1. bare NiSi(010), in the setting Pnma, whose b is the shortest axis versus amorphous SiO2 with 4.1 OH per nm², initial uptake of bis(cyclopentadienyl)ruthenium with no inhibitor, 10 Pa precursor partial pressure: transition-state theory on r2SCAN+rVV10 (no better than guessing on published processes) (remark: this method missed its lab check on sticking probabilities; first steps on ideal surfaces, not a film's selectivity; one patch of a glass that a learned potential made; the slab has a lower form; this approach missed its lab check on selectivity; uptake on NiSi(010) may be too high) log10 of the uptake rate on NiSi(010) over that on SiO2 at 150 °C 18.2, log10 of the uptake rate on NiSi(010) over that on SiO2 at 250 °C 14.6, log10 of the uptake rate on NiSi(010) over that on SiO2 at 350 °C 12.2